Hafnium on the titanium site in Sr₂TiNbO₆ (space group P4/mmm) (1 in 4) was studied in DFT (r2SCAN) (remark: doubtful: the cell's symmetry or starting geometry may have kept it from a lower structure), where its ⟨d⟩ from the doped site to its 6 NNs equals 2.049 Å.